Calculated properties

With MACE-MPA-0 (machine-learned potential), we obtain for hexagonal LaNi2Zn intermetallic (space group #194) (+1.2% (0001) biaxial strain) an energy relative to the unstrained structure of 2.187 meV atom⁻¹ and an avg. in-plane stress (+ = tension) of 1.721 GPa. With LDA, we obtain for a freestanding sheet of ordered W0.5Mo0.5Se2 (strained +1.5% along both in-plane axes) (remark: doubtful) an energy relative to the unstrained structure of 6.080 meV atom⁻¹. Calculations on cubic CsAlO2 (cesium aluminum oxide) (space group #227) (-1% (001) biaxial strain) with PBEsol yield an energy relative to the unstrained structure of 1.161 meV atom⁻¹ and an avg. in-plane stress (+ = tension) of -1.033 GPa. Calculations on monoclinic PtPdAu2 intermetallic (space group #10) (+1.5% uniaxial strain parallel to [001]) with SevenNet-0 (machine-learned potential) yield an energy relative to the unstrained structure of 0.785 meV atom⁻¹ and a uniaxial stress (tension positive) of 1.009 GPa. Calculations on trigonal W2MoO9 (tungsten molybdenum oxide) (space group #164) (+1.6% uniaxial strain parallel to [0001]) with r²SCAN yield an energy relative to the unstrained structure of 2.077 meV atom⁻¹ and a uniaxial stress (tension positive) of 3.214 GPa. With PBEsol+D3, we obtain for tetragonal In2GaP3 (indium gallium phosphide) (space group #119) (-3% (001) biaxial strain) an energy relative to the unstrained structure of 14.49 meV atom⁻¹ and an avg. in-plane stress (+ = tension) of -3.328 GPa. Calculations on tetragonal Pb2HfSnO6 (lead hafnium tin oxide) (space group #87) (+0.8% (100) biaxial strain) with SevenNet-l3i5 (machine-learned potential) yield an energy relative to the unstrained structure of 1.488 meV atom⁻¹ and an avg. in-plane stress (+ = tension) of 2.093 GPa. Calculations on InGa3Sb4 (space group P3m1) (-3% biaxial strain in the (0001) plane) with PBEsol+D3(BJ) yield an energy relative to the unstrained structure of 20.72 meV atom⁻¹ and an avg. in-plane stress (+ = tension) of -3.836 GPa. Calculations on 1T-HfS2 (space group P-3m1) (+0.75% shear strain between [1-100] and [0001]) with LDA yield an energy relative to the unstrained structure of 0.043 meV atom⁻¹ and a shearing stress (τ) of 0.094 GPa. With PBEsol, we obtain for Mo7CrN8 (space group P3m1) (+3.6% biaxial strain in the (0001) plane) an energy relative to the unstrained structure of 41.60 meV atom⁻¹ and an avg. in-plane stress (+ = tension) of 17.76 GPa. Calculations on α-ZrNBr (+0.8% (001) biaxial strain) with PBE+D3(BJ) yield an energy relative to the unstrained structure of 1.549 meV atom⁻¹ and an avg. in-plane stress (+ = tension) of 1.505 GPa. Calculations on cubic ordered Mg0.75Zn0.25O (space group #221) (+1.6% (001) biaxial strain) with LDA yield an energy relative to the unstrained structure of 4.561 meV atom⁻¹ and an avg. in-plane stress (+ = tension) of 4.765 GPa. With PET-OMat-S (machine-learned potential), we obtain for tetragonal Pb2ZrTiO6 (lead zirconium titanium oxide) (space group #107) (+1.5% (001) biaxial strain) an energy relative to the unstrained structure of 2.742 meV atom⁻¹ and an avg. in-plane stress (+ = tension) of 2.302 GPa. With PBEsol, we obtain for Ge3Si3N8 (space group Cc) (+1.5% shear strain between [010] and [001]) an energy relative to the unstrained structure of 0.787 meV atom⁻¹ and a shearing stress (τ) of 1.459 GPa. With PET-MAD-S 1.6 (machine-learned potential), we obtain for orthorhombic ordered TiSi0.5Ge0.5 (space group #51) (+4.5% biaxial strain in (100), no Poisson relaxation) (remark: doubtful: it relaxed to a cell whose proportions differ from the given one's by over 8%) an energy relative to the unstrained structure of 33.82 meV atom⁻¹ and an avg. in-plane stress (+ = tension) of 6.651 GPa. With PET-MAD-S 1.6 (machine-learned potential), we obtain for Suzuki phase MgLi6F8 (+2% biaxial strain in (110), no Poisson relaxation) an energy relative to the unstrained structure of 3.232 meV atom⁻¹ and an avg. in-plane stress (+ = tension) of 2.763 GPa. Calculations on cubic CaY intermetallic (space group #221) (ε = -3% along [110], all other strain components zero) with PET-MAD-S 1.6 (machine-learned potential) yield an energy relative to the unstrained structure of 4.862 meV atom⁻¹ and a uniaxial stress (tension positive) of -1.386 GPa. With rigid-ion Morse (force field), we obtain for rhombohedral SnZn2GeO6 (space group #146) (-1.5% (0001) biaxial strain) an energy relative to the unstrained structure of 5.873 meV atom⁻¹ and an avg. in-plane stress (+ = tension) of -6.258 GPa. With LDA, we obtain for monoclinic InGaAl2Se6 (indium gallium aluminum selenide) (space group #8) (+2.4% biaxial strain in (001), no Poisson relaxation) an energy relative to the unstrained structure of 7.805 meV atom⁻¹ and an avg. in-plane stress (+ = tension) of 1.997 GPa. With rigid-ion Morse (force field), we obtain for rhombohedral MnCoSn2O6 (manganese cobalt tin oxide) (space group #146) (-1.5% (0001) biaxial strain) (remark: not the ground state) an energy relative to the unstrained structure of 4.961 meV atom⁻¹ and an avg. in-plane stress (+ = tension) of -4.660 GPa. Calculations on tetragonal LaBiAl2O6 (lanthanum bismuth aluminum oxide) (space group #121) (ε = +1.5% along [100], all other strain components zero) with PET-OMat-S (machine-learned potential) yield an energy relative to the unstrained structure of 2.469 meV atom⁻¹ and a uniaxial stress (tension positive) of 4.660 GPa. With PET-MAD-S 1.6 (machine-learned potential), we obtain for HfZr5N6 (space group Cm) (-0.8% biaxial strain in the (001) plane) an energy relative to the unstrained structure of 2.575 meV atom⁻¹ and an avg. in-plane stress (+ = tension) of -4.332 GPa. With PET-OMAD-S+D3(BJ) (machine-learned potential), we obtain for rhombohedral ZrRuN2 (zirconium ruthenium nitride) (space group #166) (+2% (0001) biaxial strain) an energy relative to the unstrained structure of 18.32 meV atom⁻¹ and an avg. in-plane stress (+ = tension) of 12.77 GPa. With MACE-MPA-0 (machine-learned potential), we obtain for orthorhombic Sr2HfTiO6 (strontium hafnium titanium oxide) (space group #38) (+1.5% (001) biaxial strain) an energy relative to the unstrained structure of 5.612 meV atom⁻¹ and an avg. in-plane stress (+ = tension) of 4.369 GPa. Calculations on rhombohedral HgCdSTe (space group #160) (+2.25% shear, axes [1-100] and [0001]) with Stillinger-Weber (force field) yield an energy relative to the unstrained structure of 0.901 meV atom⁻¹ and a shearing stress (τ) of 0.439 GPa. With SevenNet-0 (machine-learned potential), we obtain for wurtzite-derived ZnSiN2 (+2.25% shear, axes [010] and [001]) an energy relative to the unstrained structure of 1.708 meV atom⁻¹ and a shearing stress (τ) of 2.291 GPa. Calculations on AlN (space group Fm-3m) (-4.5% biaxial strain in the (110) plane, other dimensions held) with PBE yield an energy relative to the unstrained structure of 81.55 meV atom⁻¹ and an avg. in-plane stress (+ = tension) of -37.67 GPa. Calculations on orthorhombic Ru7Pt3 intermetallic (space group #38) (ε = +2.4% along [001], all other strain components zero) with PET-MAD-S 1.6 (machine-learned potential) yield an energy relative to the unstrained structure of 10.58 meV atom⁻¹ and a uniaxial stress (tension positive) of 9.912 GPa. With EAM (force field), we obtain for tetragonal TiWAl6 intermetallic (space group #123) (-2.4% (001) biaxial strain) an energy relative to the unstrained structure of 6.004 meV atom⁻¹ and an avg. in-plane stress (+ = tension) of -2.442 GPa. Calculations on rhombohedral In3Ga3WO12 (indium gallium tungsten oxide) (space group #146) (+2% (0001) biaxial strain) with r²SCAN+rVV10 yield an energy relative to the unstrained structure of 4.846 meV atom⁻¹ and an avg. in-plane stress (+ = tension) of 3.657 GPa. Calculations on tetragonal ordered Sc0.6In0.4N (space group #139) (-0.75% (110) biaxial strain) with MACE-MPA-0 (machine-learned potential) yield an energy relative to the unstrained structure of 1.380 meV atom⁻¹ and an avg. in-plane stress (+ = tension) of -2.476 GPa. With PBE, we obtain for hexagonal Co6MgGe3Si3 (space group #187) (-2.4% (0001) biaxial strain) (remark: doubtful) an energy relative to the unstrained structure of 18.00 meV atom⁻¹.